{"formula": "low-density a-InGaZnO4 (ρ = 4.75 g/cm³)", "case": "In atom (bonded to 5 O; 2.87 Å from the defect) at interstitial H (charge +1; as a hydroxyl; nearest metals Zn at 2.4 Å, Zn at 2.4 Å, Ga at 2.7 Å, In at 2.9 Å and Zn at 3.4 Å)", "xc": "LAK on r²SCAN geometries", "remark": "such values missed their lab check, which had only other elements; a learned potential made the glass; the sign means little, as η is near 1", "quadrupole coupling C_Q of ¹¹⁵In [MHz]": 167}
{"formula": "amorphous mixed oxide of indium, gallium and zinc in the atomic proportions 4:1:1", "case": "In atom (bonded to 5 O at 2.05 to 2.47 Å), defect-free, melt-quenched sample 3", "xc": "r²SCAN with semicore states", "remark": "such values missed their lab check, which had only other elements; a learned potential made the glass", "quadrupole coupling C_Q of ¹¹⁵In [MHz]": -274}
{"formula": "amorphous mixed oxide of indium, gallium and zinc in the atomic proportions 4:2:3", "case": "In atom (bonded to 5 O at 2.04 to 2.31 Å), defect-free, melt-quenched sample 4", "xc": "r²SCAN with semicore states", "remark": "such values missed their lab check, which had only other elements; a learned potential made the glass", "quadrupole coupling C_Q of ¹¹⁵In [MHz]": -251}
{"formula": "amorphous In-Ga oxide (In:Ga = 1:1)", "case": "In atom (bonded to 4 O; 3.78 Å from the defect) at an O vacancy (charge 0; the missing O was bonded to 1 In and 2 Ga; nearest metals Ga at 1.6 Å, In at 2.2 Å, Ga at 3.1 Å, Ga at 3.7 Å and In at 3.8 Å)", "xc": "LAK on r²SCAN geometries", "remark": "such values missed their lab check, which had only other elements; a learned potential made the glass", "quadrupole coupling C_Q of ¹¹⁵In [MHz]": -158}
{"formula": "a-In-Ga-O (cation ratio In:Ga = 1:2)", "case": "In atom (bonded to 5 O; 3.31 Å from the defect) at an O vacancy (charge 0; the missing O was bonded to 1 In and 2 Ga; nearest metals Ga at 1.6 Å, Ga at 1.7 Å, In at 2.2 Å, In at 3.3 Å and Ga at 3.5 Å)", "xc": "HSE06 on r²SCAN geometries", "remark": "such values missed their lab check, which had only other elements; a learned potential made the glass", "quadrupole coupling C_Q of ¹¹⁵In [MHz]": -191}
{"formula": "amorphous mixed oxide of indium, gallium and zinc in the atomic proportions 3:1:2", "case": "In atom (bonded to 5 O; 3.54 Å from the defect) at an O vacancy (charge 0; the missing O was bonded to 1 In, 1 Ga and 2 Zn; nearest metals Ga at 1.8 Å, Zn at 1.9 Å, Zn at 2.4 Å, In at 2.5 Å and In at 3.4 Å)", "xc": "HSE06 on r²SCAN geometries", "remark": "such values missed their lab check, which had only other elements; a learned potential made the glass", "quadrupole coupling C_Q of ¹¹⁵In [MHz]": 215}
{"formula": "a-In-Zn-O (cation ratio In:Zn = 1:1)", "case": "In atom (bonded to 6 O; 3.48 Å from the defect) at interstitial H (charge -1; as a hydroxyl; nearest metals In at 2.6 Å, In at 2.6 Å, Zn at 2.7 Å, In at 2.7 Å and In at 2.9 Å)", "xc": "LAK on r²SCAN geometries", "remark": "such values missed their lab check, which had only other elements; a learned potential made the glass; it may ionize in a larger cell; metals trap two of the electrons, and in HSE06 such forms are almost never as stable as charge +1", "quadrupole coupling C_Q of ¹¹⁵In [MHz]": 173}
{"formula": "amorphous mixed oxide of indium, gallium and zinc in the atomic proportions 3:1:1", "case": "In atom (bonded to 5 O and 1 H; to 6 O without the defect; 1.92 Å from the defect) at interstitial H (charge -1; as H on metal; nearest metals In at 1.9 Å, In at 1.9 Å, Ga at 2.7 Å, Zn at 3.0 Å and Zn at 3.0 Å)", "xc": "DFT (r2SCAN)", "remark": "such values missed their lab check, which had only other elements; a learned potential made the glass; usually not the lowest form at this charge; includes a lasting rearrangement of the glass", "quadrupole coupling C_Q of ¹¹⁵In [MHz]": -154, "field-gradient asymmetry η": 0.61}